HSE gives Mn2GeTe2F2 [P-4m2] a calculated direct gap Eg^dir of 0.69 eV.